Calculated properties

Task: estimate the rev-vdW-DF2 result for Ru/Si-terminated CsCl-type RuSi(110) with one Ru atom replaced by Sc at a depth of 2.2 Å (remark: this method missed its lab check on pure metals).
Answer: substitution energy (Sc taken from solid Sc, Ru returned to solid Ru) 0.53 eV and segregation energy (from the like site 4.2 Å deep, negative if this site is favored) -0.67 eV

Q: What does r²SCAN give for hafnium in place of an tantalum atom in amorphous Ni50Ta50 (averaged over the different sites) (remark: not checked against measurements; a learned potential made the glass; only 2 sites gave a value)?
A: The substitution energy (against bulk Hf and bulk Ta) is 0.04 eV.

Task: estimate the BEEF-vdW on rescaled rev-vdW-DF2 geometries result for Nb substituting for one Rh atom 0.7 Å beneath the stepped Rh(211) surface (remark: the same calculation in rev-vdW-DF2 missed its lab check on pure metals).
Answer: substitution energy (Nb taken from solid Nb, Rh returned to solid Rh) -1.68 eV and segregation energy (from the like site 4.5 Å deep, negative if this site is favored) -0.01 eV

Q: What does BEEF-vdW on rescaled rev-vdW-DF2 geometries give for Mo in place of one Si atom in the top plane of the Si/Ti-terminated TiSi(210) surface (axes b < c < a) (remark: the same calculation in rev-vdW-DF2 missed its lab check on pure metals)?
A: The substitution energy (Mo taken from solid Mo, Si returned to solid Si) is 2.73 eV and the segregation energy (from the like site 5.0 Å deep, negative if this site is favored) is -0.09 eV.

Task: estimate the RPBE on rescaled rev-vdW-DF2 geometries result for the RuAl(110) slab with one I atom substituted at the Al site 4.2 Å below its Al/Ru-terminated surface (remark: the same calculation in rev-vdW-DF2 missed its lab check on pure metals).
Answer: substitution energy (I taken from gaseous HI minus ½ H2, Al returned to solid Al) 3.74 eV

Q: What does BEEF-vdW on rescaled rev-vdW-DF2 geometries give for Sc substituting for one Ir atom 4.6 Å beneath the stepped Ir(211) surface (remark: the same calculation in rev-vdW-DF2 missed its lab check on pure metals)?
A: The substitution energy (Sc taken from solid Sc, Ir returned to solid Ir) is -1.93 eV.

Q: What does r²SCAN+rVV10 on rescaled rev-vdW-DF2 geometries give for the Ti5Si3(0001) slab with one Zn atom substituted at the Si site 2.6 Å below its Si/Ti-terminated surface (remark: the same calculation in rev-vdW-DF2 missed its lab check on pure metals; the slab may have a lower magnetic state)?
A: The substitution energy (Zn taken from solid Zn, Si returned to solid Si) is 1.69 eV and the segregation energy (from the like site 5.1 Å deep, negative if this site is favored) is -0.13 eV.

Task: estimate the r²SCAN+rVV10 on rescaled rev-vdW-DF2 geometries result for a single Ta-for-Mo substitution in the uppermost atomic plane of Mo(111) (remark: the same calculation in rev-vdW-DF2 missed its lab check on pure metals).
Answer: substitution energy (Ta taken from solid Ta, Mo returned to solid Mo) -0.17 eV and segregation energy (from the like site 5.2 Å deep, negative if this site is favored) 0.22 eV

Q: What does r²SCAN+rVV10 on rescaled rev-vdW-DF2 geometries give for Nb in place of one Cu atom in the top plane of the Cu(100) surface (remark: the same calculation in rev-vdW-DF2 missed its lab check on pure metals)?
A: The substitution energy (Nb taken from solid Nb, Cu returned to solid Cu) is 1.80 eV and the segregation energy (from the like site 5.4 Å deep, negative if this site is favored) is 0.56 eV.

Task: estimate the r²SCAN result for zinc in place of an titanium atom in amorphous Ru50Ti50 (averaged over the different sites) (remark: not checked against measurements; a learned potential made the glass; only 1 site gave a value).
Answer: substitution energy (against bulk Zn and bulk Ti) 0.69 eV

Q: What does r²SCAN+rVV10 on rescaled rev-vdW-DF2 geometries give for substitutional Br at the Ni site 4.3 Å below the Al-terminated NiAl(100) surface (remark: the same calculation in rev-vdW-DF2 missed its lab check on pure metals; the clean slab may be magnetic; run without spin, though it may be magnetic)?
A: The substitution energy (Br taken from gaseous HBr minus ½ H2, Ni returned to ferromagnetic solid Ni) is 5.35 eV.

Task: estimate the BEEF-vdW on rescaled rev-vdW-DF2 geometries result for Ag in place of one Mo atom 1.7 Å below the Si-terminated hexagonal MoSi2(10-11) surface (Ag relaxes off the site) (remark: the same calculation in rev-vdW-DF2 missed its lab check on pure metals).
Answer: substitution energy (Ag taken from solid Ag, Mo returned to solid Mo) 2.24 eV and segregation energy (from the like site 4.6 Å deep, negative if this site is favored) -1.41 eV

Q: What does r²SCAN+rVV10 on rescaled rev-vdW-DF2 geometries give for As in place of one Zr atom 4.6 Å below the Si-terminated ZrSi2(021) surface (axes c < a < b) (remark: the same calculation in rev-vdW-DF2 missed its lab check on pure metals; metastable, as a structure with a displaced host atom lies lower)?
A: The substitution energy (As taken from gaseous AsH3 minus 3/2 H2, Zr returned to solid Zr) is 3.97 eV.

Task: estimate the BEEF-vdW on rescaled rev-vdW-DF2 geometries result for a single Nb-for-Pd substitution in the uppermost atomic plane of Pd(100) (remark: the same calculation in rev-vdW-DF2 missed its lab check on pure metals).
Answer: substitution energy (Nb taken from solid Nb, Pd returned to solid Pd) -1.63 eV and segregation energy (from the like site 3.9 Å deep, negative if this site is favored) 1.05 eV

Q: What does rev-vdW-DF2 give for I in place of one Ta atom 3.3 Å below the N-terminated ε-TaN(10-11) surface (remark: this method missed its lab check on pure metals)?
A: The substitution energy (I taken from gaseous HI minus ½ H2, Ta returned to solid Ta) is 7.25 eV.

Task: estimate the RPBE on r²SCAN geometries result for silicon in place of an nickel atom in amorphous Ni50Ta50 (averaged over the different sites) (remark: not checked against measurements; a learned potential made the glass; only 2 sites gave a value).
Answer: substitution energy (against bulk Si and bulk Ni) -0.71 eV